First-principles data

[harmonic transition-state theory on RPBE//rev-vdW-DF2] SiH decomposition (SiH* → H* + Si*) over F-modified Ru(0001) with 11.8 F adatoms per nm², simulation cell of 1.02 nm² in the surface plane (remark: only an estimate, as no saddle converged): 300 °C reverse rate constant per site at unit coverages, log10(k/s⁻¹) = 9.2
[harmonic transition-state theory on optB88-vdW//rev-vdW-DF2] SiH4* → SiH3* + H* on Mo(110) already carrying 8.9 × 10¹⁴ Cl adatoms/cm², simulation cell of 1.12 nm² in the surface plane (remark: the same calculation in rev-vdW-DF2 missed its lab check on clean surfaces' barriers; the layer rearranges into a higher form than its reference, and a lower one may exist; the barrier may be far too high, as the top wasn't joined to the reactant; getting through the layer probably has a higher barrier; no saddle, as the path falls straight to the products): 300 °C reverse rate constant per site at unit coverages, log10(k/s⁻¹) = 11.4, log₁₀ of the reaction probability per gas-surface collision at 300 °C, without blocking by the layer = -7.0
[harmonic transition-state theory on optB88-vdW//rev-vdW-DF2] the reaction Si2H6* → SiH3SiH2* + H* on Si-terminated hexagonal MoSi2(10-11) (remark: the same calculation in rev-vdW-DF2 missed its lab check on barriers; a bond is so stretched that an adsorbate may be little more than its pieces; the saddle is mainly another motion than the bond's breaking): 300 °C reverse rate constant per site at unit coverages, log10(k/s⁻¹) = 4.1
[harmonic transition-state theory on RPBE//rev-vdW-DF2] the reaction CHC* → C2* + H* on Al/Co-terminated CoAl(110) (remark: the program warned about an electronic state): 300 °C reverse rate constant per site at unit coverages, log10(k/s⁻¹) = 4.4
[harmonic transition-state theory on optB88-vdW//rev-vdW-DF2] AlH(CH3)2Cl* + Cu* -> Al(CH3)2Cl* + CuH* step on the Al-terminated θ-CuAl2(001) slab (remark: the same calculation in rev-vdW-DF2 missed its lab check on barriers): 300 °C reverse rate constant per site at unit coverages, log10(k/s⁻¹) = 9.1
[harmonic transition-state theory on rev-vdW-DF2] P2* dissociation to 2 P* on Ir(211) (remark: this method missed its lab check on barriers): 300 °C reverse rate constant per site at unit coverages, log10(k/s⁻¹) = -0.5
[harmonic transition-state theory on r2SCAN+rVV10//rev-vdW-DF2] decomposition of adsorbed SiI3N(C(CH3)(NCH3))(CH3) to adsorbed N,N'-dimethylacetamidinate and adsorbed SiI3 over Si-terminated CoSi2(111), Me-amd: N,N'-dimethylacetamidinate (remark: the same calculation in rev-vdW-DF2 missed its lab check on barriers; only an estimate, as no saddle converged): 300 °C reverse rate constant per site at unit coverages, log10(k/s⁻¹) = -9.2, common logarithm of the reaction probability per molecule striking the surface from the gas at 300 °C = -5.8
[harmonic transition-state theory on r2SCAN+rVV10//rev-vdW-DF2] adsorbed Ti(C2H5)(CH3)Cl2 + adsorbed H → adsorbed Ti(CH3)Cl2 + adsorbed C2H6 on Al-terminated Al3Ti(110) (remark: the same calculation in rev-vdW-DF2 missed its lab check on barriers; may include the slab's own magnetism): 300 °C reverse rate constant per site at unit coverages, log10(k/s⁻¹) = 0.7